Calculated properties

[r2SCAN] monoclinic Ga2 O3 [C2/m], β-gallia-type structure, axes b < c < a, β = 104°, in shear on (001) along [010], other stresses relaxed: d_min(Ga–O) at peak stress (neighbor pairs of the unstrained lattice) = 1.84 Å, length of the longest original Ga–O bond at the stress maximum = 2.27 Å
[ωB97X-D3(BJ)] gaseous Ga(OH)3⁺, doublet, cation of: trihydroxogallium: length of the shortest bond between central Ga and ligand O = 1.713 Å, longest Ga(center)–O(ligand) distance = 1.833 Å, smallest ∠(O–Ga–O) = 77 degrees, widest O–Ga–O angle = 148 degrees
[ωB97X-D3(BJ)] gaseous Ga(acac)3⁻, doublet, anion of: tris(acetylacetonato)gallium: length of the shortest bond between central Ga and ligand O = 1.891 Å, longest Ga(center)–O(ligand) distance = 2.032 Å, smallest ∠(O–Ga–O) = 86 degrees, widest O–Ga–O angle = 174 degrees
[ωB97X-D3(BJ)] gaseous Ga(OiPr)2⁻, singlet, anion of: diisopropoxogallium: length of the shortest bond between central Ga and ligand O = 1.902 Å, longest Ga(center)–O(ligand) distance = 1.934 Å, O–Ga–O angle = 96 degrees